Simulation summary

diffusion of the pair of substitutional As and a vacancy on Si sites along the Σ19 (331)[1-10] symmetric tilt grain boundary in diamond-cubic Si, charge state of the defect: 0
functional: GGA-PBEsol
remark: not checked against measurements
E(segregated defect) − E(same defect in bulk Si): -0.93 eV